First-principles data

## ScCmSe<sub>3</sub> (space group Cmcm)
DFT (r2SCAN) results
net moment: 0.00 μB per formula unit

## F1 H4 N1 O4 S1 Sn1 (space group P2<sub>1</sub>/c)
r²SCAN+rVV10 results
electrons per atom (filled shells, Sn 5p): 1.0
band centre from the valence band top (filled shells, Sn 5p): -3.29 eV
electrons per atom (filled shells, S 3p): 1.2
band centre from the valence band top (filled shells, S 3p): -6.66 eV
electrons per atom (filled shells, O 2p): 4.9
band centre from the valence band top (filled shells, O 2p): -3.45 eV

## iron orthotitanate (space group C2/c)
r²SCAN+U results
field gradient Vzz (Ti): -3.47 ×10²¹ V/m²
field gradient's asymmetry (Ti): 0.58
quadrupole coupling size (Ti): 20.7 MHz
highest NQR line (Ti): 4.29 MHz

## F6 Ni1 Sn1 (space group R-3)
r²SCAN+U results
bulk over shear modulus: 0.96
longitudinal sound speed: 3.93 km/s
transverse sound speed: 2.60 km/s
mean sound speed: 2.84 km/s
Debye temperature: 360 K
minimum lattice thermal conductivity: 0.92 W/(m K)

## 1:2 ordered perovskite Sr<sub>3</sub>NiTa<sub>2</sub>O<sub>9</sub>
r²SCAN+U results
volume: 12.8 Å³ per atom

## As1 Mg2 Ni3 (space group R-3m)
DFT (r2SCAN) results
volume: 13.4 Å³ per atom

## Ag2ZrTe3 (space group C2/m)
r²SCAN+rVV10 results
formation energy: -0.56 eV per atom

## SrPtSn4 (space group Cmcm)
DFT (r2SCAN) results
resistivity times mean free path along worst axis: 20.7 ×10⁻¹⁶ Ω m²

## Ni3ZnSi2 (space group P6/mmm)
DFT (r2SCAN) results
wavelength (dip in reflectance): 710 nm
reflectance (dip in reflectance): 62 %

## F6 Mn1 Tl2 (space group Fm-3m)
r²SCAN+U results
sizes of spin moments (with spin-orbit coupling, Mn): 2.49 μB

## V3Rh4Pd (space group Pmma)
DFT (r2SCAN) results
nearest neighbours (V–Rh): 2.63 Å
nearest neighbours (Rh–Pd): 2.64 Å

## Br6 Cs2 Mn1 Ni1 (space group R-3m)
r²SCAN+U+rVV10 results
mean spins with what they induce (Mn): 5 μB

## Li2 Pa1 Sc2 Se6 (space group C2/m)
DFT (r2SCAN) results
volume: 23.9 Å³ per atom

## Au2 Cu1 Ge1 Te4 (space group I-4)
r²SCAN+rVV10 results
interband ε2 (0.5 eV): 5.7
interband ε2 (0.75 eV): 12
interband ε2 (1 eV): 16
interband ε2 (1.25 eV): 11
interband ε2 (1.5 eV): 10
interband ε2 (2 eV): 5.2

## Hf2ZrNb (space group P4/mmm)
DFT (r2SCAN) results
electrons per atom (filled shells, Hf 5d): 3.0
band centre from the Fermi level (filled shells, Hf 5d): -1.41 eV
electrons per atom (filled shells, Zr 4d): 3.1
band centre from the Fermi level (filled shells, Zr 4d): -1.30 eV
electrons per atom (filled shells, Nb 4d): 4.4
band centre from the Fermi level (filled shells, Nb 4d): -1.48 eV

## Mg4Rh7Sb6 (space group Im-3m)
DFT (r2SCAN) results
field gradient Vzz (Mg): 2.56 ×10²¹ V/m²
field gradient's asymmetry (Mg): 0.00
quadrupole coupling size (Mg): 12.3 MHz
highest NQR line (Mg): 3.70 MHz
field gradient Vzz (Sb): -2.10 ×10²¹ V/m²
field gradient's asymmetry (Sb): 0.00